With HSE06 on r2SCAN geometries, we obtain for B-doped InAs (F-43m, 5.6×10²⁰ cm⁻³, 3.12% of In sites substituted) (periodic array of neutral dopants, at the undoped r2SCAN+rVV10 lattice, no spin-orbit coupling) (remark: not checked against measurements) an impurity scattering potential for electrons (rms matrix element times cell volume) at q = 0.90 Å⁻¹ and 1.27 eV from the conduction band edge of 230 eV Å³.

Calculations on O interstitial migration in rhodium silicide (space group Pnma) (in the fastest direction, along [010]) with RPBE + harmonic transition-state theory on rescaled r2SCAN geometries and vibrations (remark: not checked against measurements; rough, as the barrier is comparable to kT) yield a common logarithm of the diffusion constant in m² s⁻¹ at 100 °C of -8.1, a common logarithm of the diffusion constant in m² s⁻¹ at 400 °C of -7.3, a common logarithm of the diffusion constant in m² s⁻¹ at 800 °C of -7.0, an effective activation energy of diffusivity, −k$_B$ d(ln D)/d(1/T), at 400 °C of 0.12 eV and a log10 of the diffusion pre-exponential factor D$_0$ (m²/s) at 400 °C of -6.4.